{"formula": "reactant adduct in the vapor-phase protolysis step Ir(NH₂)F₅ + NH₃ → Ir(NH₂)₂F₄ + HF", "case": "quartet", "xc": "ωB97X-D3(BJ)", "iridium–fluorine distance for the bond that the reaction cleaves [Å]": 1.95, "Mayer bond index of the Ir-F bond that the reaction cleaves": 0.63, "hydrogen–nitrogen distance for the bond that the reaction cleaves [Å]": 1.03, "Mayer bond index of the H-N bond that the reaction cleaves": 0.92, "Ir–N distance (bond formed in the reaction) [Å]": 3.16, "Ir-N MBO (bond formed on reaction)": 0.03}